ωB97M-V//ωB97X-D3(BJ) predicts that gaseous NbH2 (name: niobium dihydride) has an E(anion//anion) − E(anion//neutral) of -0.06 eV.
RPBE + defect scattering theory gives the point defect Li_Rh in Rh (Fm-3m) a specific residual resistivity (dilute limit) of 3.19 μΩ cm per at.%.
PBE0-D3(BJ)//ωB97X-D3(BJ) gives the gas-phase dissociative electron attachment e⁻ + furan → C4H3O (SMILES [c]1ccoc1) + H⁻ (remark: not checked against measurements) a thermodynamic energy threshold E_thr at 0 K of 4.41 eV.
optB88-vdW//r2SCAN+rVV10 predicts that MoCl5 adsorbed on a full inhibitor layer of C6H6 (bound by C6H6 → C6H5* + ½ H2; 2.6 per nm²) on Mo (110), bare (slab cell with a surface area of 1.54 nm²) (remark: not checked against measurements; the adsorbed precursor is ionized, so this holds only at about one per cell) has a ΔE_ads for the molecularly adsorbed state (negative = stable) of -1.67 eV.
r²SCAN predicts that shear displacement by [010] across the (001) plane in Cu3Ge (Pmmn) (1.48 Å separation of the atomic planes across the slip cut, lattice constants a > c > b) has a length of the slip vector, b of 4.170 Å.
detailed balance with unit sticking on optB88-vdW//rev-vdW-DF2 predicts that adsorbed AlCl3 on Cu(111) (remark: the same calculation in rev-vdW-DF2 missed its lab check on binding energies) has a common logarithm of the desorption rate coefficient k_des in s⁻¹ at 200 °C of 2.3, a common logarithm of the desorption rate coefficient k_des in s⁻¹ at 300 °C of 4.5 and a common logarithm of the desorption rate coefficient k_des in s⁻¹ at 400 °C of 6.1.
B2GP-PLYP-D3(BJ)//ωB97X-D3(BJ) predicts that gaseous InBr3(SMe2) (name: tribromo(dimethyl sulfide)indium) (remark: not checked against measurements; DFT may falsely share the charge between the ion's pieces) has an adiabatic ionization energy (cation is a weakly bound complex of fragments) of 9.06 eV.
HISS predicts that interstitial H in non-crystalline In-Zn oxide of metal ratio In:Zn = 1:3 (sample mean) (remark: a learned potential made the glass; the activation energy is too high, to judge by measurements) has a long-range migration barrier from the lowest-energy site, charge state +1 of 1.44 eV.
HSE06 (relaxed in HSE06) + transition-state theory with r2SCAN prefactors gives H_O in a-InZnO (In:Zn = 5:1) (site-averaged) (remark: a learned potential made the glass; not checked against measurements; in r2SCAN it would probably ionise first at some sites) a log10 of the hop rate (s⁻¹) for the lowest-barrier jump of metal-bound H to form a hydroxyl, charge state +1, 100 °C of -1.3, a log10 of the hop rate (s⁻¹) for the lowest-barrier jump of metal-bound H to form a hydroxyl, charge state +1, 250 °C of 2.8 and a log10 of the hop rate (s⁻¹) for the lowest-barrier jump of metal-bound H to form a hydroxyl, charge state +1, 400 °C of 5.2.
ωB97M-V/SMD//B3LYP-D4 predicts that Si–O bond scission by HF2⁻(aq) in the As-doped oxide cluster model SiF3-OAs(OH)2 (3 additional explicit water molecules, 1 M etchant, associative mechanism) (remark: this method missed its lab check; the change with temperature is unreliable) has an effective activation Gibbs energy at 80 °C (maximum rise above the lowest preceding minimum, reactants included) of 42.4 kJ/mol and a decadic logarithm of the Eyring–Polanyi rate per bond in s⁻¹ at 80 °C with etchant at 1 mol dm⁻³ of 6.6.
ωB97M-V//ωB97X-D3(BJ) gives gaseous AlCl2(dmae) (name: dichloro(2-dimethylaminoethoxo)aluminium) (remark: the ion is at best metastable) an Al 3s AO contribution to the excess-electron MO (optimized anion) of 34 %, an Al 3p AO contribution to the excess-electron MO (optimized anion) of 29 %, a Cl 3p AO contribution to the excess-electron MO (optimized anion) of 14 %, an excess-electron MO fraction outside the free atoms' occupied AO shells (optimized anion) of 10 % and an excess-electron orbital RMS radius (optimised anion) of 2.1 Å.
HSE06 on r2SCAN geometries predicts that a Zn atom (bonded to 4 O; to 5 O without the defect; 2.35 Å from the defect) at an O vacancy (charge 0; the missing O was bonded to 1 In and 3 Zn; nearest metals In at 1.4 Å, Zn at 1.7 Å, Zn at 2.1 Å, Zn at 2.4 Å and Ga at 3.7 Å) in a-InGaZnO4 cooled at a rate of 270 × 10¹² K/s (remark: such values missed their lab check; a learned potential made the glass) has a ⁶⁷Zn quadrupole coupling constant (C_Q) of 32.6 MHz.
HSE gives Co on Zr's site in monoclinic ZrO2 (P21/c) (remark: a further charge may be stable; this method missed its lab check) a minimum stable charge state of -2 e.
transition-state theory on rev-vdW-DF2//r2SCAN+rVV10 predicts that MoCl5 adsorbed on a full inhibitor layer of (dimethylamino)dimethyl(octyl)silane (bound by SiMe2(nOct)(NMe2) + H* → SiC10H23* + C2H7N; 2.7 per nm²), less one molecule per cell, on amorphous Al2O3 with 7.2 OH per nm² (1.11 nm² cell) (remark: not checked against measurements; energies may be too low, as the slab itself rearranged; it binds more strongly between the inhibitors; one patch of a glass that a learned potential made; rates may be too high at low temperature; the slab has a lower form; with estimated vibrations) has an Ea(molecular desorption, 400 °C) in the Arrhenius rate law of 0.60 eV, a lg(k_des/s⁻¹), molecular desorption, T = 250 °C of 10.7, a lg(k_des/s⁻¹), molecular desorption, T = 400 °C of 12.0 and a lg(k_des/s⁻¹), molecular desorption, T = 550 °C of 12.8.
ωB97M-V//ωB97X-D3(BJ) gives gaseous MnCl(CO) (name: carbonylchloromanganese) (remark: not checked against measurements) an ionisation energy (vertical) of 7.68 eV and an AIE of 7.13 eV.
GGA-PBEsol gives the band of the antisymmetric Si-H stretch of SiH2 bonded to C and Si (one mode per cell) at the reacting site before the step SiH2CH3* → SiH* + CH4(g) (at two bonded surface atoms (Si-SiH2CH3 and Si-H)) on H/Si(110) (H-capped everywhere but the reacting site) (A_cell = 1.3 nm²) (remark: not checked against measurements; rough, from few k-points) an IR intensity per cell summed over both in-plane directions of 160 km/mol.
ωB97M-V//ωB97X-D3(BJ) predicts that the ionizing collision of an electron with a free TaCl3(OH) molecule producing TaCl2(OH) + Cl⁺ + 2e (remark: not checked against measurements; a ground state's spin is unsure; spin-contaminated) has a thermodynamic energy threshold E_thr at 0 K of 17.20 eV.
binary-encounter-Bethe (BEB) theory on Hartree-Fock orbitals with an ωB97M-V threshold gives gaseous Nb(NtBu)Cl2 (name: (tert-butylimido)dichloroniobium) (remark: not checked against measurements; Hartree-Fock's electronic state may differ from DFT's) a maximum total electron ionization cross section σ_max of 22.2 Å² and an electron ionization (EI) cross-section peak energy of 74 eV.
r2SCAN-D4//ωB97X-D3(BJ) gives the gas-phase dissociation Ir(EtCp)(CO)2 → Ir(EtCp)(CO) + CO (remark: not checked against measurements; a ground state's spin is unsure) a bond dissociation energy (BDE) at 0 K of 3.10 eV.
ωB97X-D3(BJ) gives gaseous SnH(NMe2)2⁻ (singlet, anion of: bis(dimethylamido)hydridotin) a ZPVE of 4.547 eV.
r2SCAN+rVV10 gives one CH4 molecule in glassy phosphosilicate network of composition Si32P4O74 with 0.125 P atoms per Si (at the bottleneck in one periodic cell, closest contact 2.08 Å between H of the gas and O of the glass, opening centred 2.08 Å from the nearest atom of the undisturbed structure) (remark: the glass is a bond-switching model) a length of the activated jump of 7.6 Å, a Δr_max of the glass atoms (initial to final state of the jump) of 0.1 Å, a ΔE‡ for that one hop from the shallower to the deeper site (coarser settings) of 1.40 eV and an energy barrier for that single jump from its lower-energy side at coarser settings of 1.54 eV.
B2GP-PLYP-D3(BJ)//ωB97X-D3(BJ) gives gaseous Mo(NtBu)2Cl2 (name: bis(tert-butylimido)dichloromolybdenum) (remark: not checked against measurements; spin-contaminated) an ionisation energy (vertical) of 9.38 eV and an AIE of 8.70 eV.
HSE06 on r2SCAN geometries gives monoclinic β-Ga2O3 (C2/m) with 4.17% of the Ga atoms replaced by Si (1.6×10²¹ cm⁻³) (r2SCAN cell dimensions of the dopant-free crystal, periodic neutral dopants on 4-coordinate sites with O ligands, local point group m, spin-orbit effects excluded) (remark: not checked against measurements) a ΔEV on doping (host-core aligned) of -0.047 eV, a remaining spectral weight at the top of the valence band of 94 %, a Si contribution to the valence band maximum of 0.1 %, a change in CBM energy due to doping, with the host atom cores as reference of -0.214 eV, a fraction of spectral weight preserved at the conduction band edge of 99 % and a CBM weight on Si of 1.1 %.
RPBE//rev-vdW-DF2 predicts that the surface reaction CH2NH2_ads → CHNH2_ads + H_ads on single-crystal Ru(10-15) has a barrier height from the adsorbed reactant to the transition state of 0.70 eV.
r²SCAN predicts that the 13 O atoms (those within 4 Å of the defect) at an O vacancy holding one H (charge +1; as H on metal; the missing O was bonded to 3 In and 1 Zn; nearest metals Zn at 1.9 Å, In at 2.1 Å, In at 2.5 Å, In at 2.6 Å and Zn at 3.5 Å) in amorphous In-Ga-Zn-O (In:Ga:Zn = 2:1:1) (remark: not checked against measurements; a learned potential made the glass; without the cell's charged background, about 0.2 eV higher per unit of positive charge) has an average initial-state O 1s core-level binding energy shift relative to the same atoms in the defect-free structure of 0.16 eV.
r2SCAN+rVV10 predicts that 3-hexyne adsorbed on Cu2O(100) with 5.6 bridging OH per 100 Å² (model for the native oxide on copper) (slab cell with a surface area of 1.43 nm²) has a shortest distance from the molecule's C to the surface's H of 2.33 Å and a net Bader charge of the adsorbed molecule of 0.01 e.
r²SCAN predicts that a W(110)/amorphous Al2O3/W(110) structure with its oxygen content raised by 6.2 atoms per nm² (interface ID: 2) (remark: one small model of the interface) has a metal gate/oxide interface bond density for W-O bonds of 27.3 per nm² and a mean length of W-O bonds joining the electrode to the oxide of 2.18 Å.
DFT-LDA predicts that P42/nmc Hf0.5Zr0.5O2 containing 3.12 cation% La, 3.12 cation% Y and compensating vacancies on 1.56% of O sites (unstressed, disorder represented by a single Hf15Zr15LaYO63 quasirandom cell) (remark: the same calculation in r2SCAN+rVV10 missed its lab check; the cell is held, and may deform if free; linear only in small fields) has a mean static k value at fixed strain of 45.8, an ε_min^S (static, smallest principal value) of 22.9, an intermediate principal value of the clamped static dielectric tensor of 45.1 and a maximum principal value of the clamped static dielectric tensor (constant strain) of 69.4.
HSE predicts that v_Si–Sb_Si in 4H-SiC (lowest-energy state along the hop path) (remark: a rival form or path lies close; the supercell may bias an open shell's anisotropy; not checked against measurements) has a lowest principal value of the elastic dipole tensor for q = -2, EF = E_VBM (positive = expansive) of 8.2 eV, an intermediate principal double-force moment of the defect (elastic dipole, positive = expansive), charge -2, Fermi level at the top of the valence band of 17.9 eV and a largest eigenvalue of the defect force-dipole tensor at charge -2, with the Fermi level at the valence band edge (positive when the defect expands the lattice) of 25.5 eV.
LDA on r2SCAN+rVV10 geometries gives an isolated AlN(11-20) slab of 16 cation planes built from the P6_3mc wurtzite phase (uncovered surfaces) (remark: not checked against measurements) a surface energy (mean of both faces) of 2.58 J m-2, a relative energy (bulk P63mc wurtzite taken as zero) of 268.6 meV per cation and an absolute value of the vacuum-level discontinuity across the film of 0.00 eV.
B2GP-PLYP-D3(BJ)//ωB97X-D3(BJ) predicts that the gas-phase dissociative ionization e⁻ + Pt(C2H4)(CO)2 → Pt(CO)2⁺ + C2H4 + 2 e⁻ (remark: not checked against measurements) has a thermodynamic energy threshold E_thr at 0 K of 10.32 eV.
GGA-PBEsol predicts that the point defect In_Si in C54 TiSi2 (remark: not checked against measurements) has a P_min, lowest principal value of the elastic dipole tensor Pij (P > 0 for expansion) of 8.3 eV, an intermediate principal elastic dipole component (sign convention: positive = expansive) of 10.4 eV and a largest principal value of the elastic dipole tensor (positive for lattice expansion) of 11.7 eV.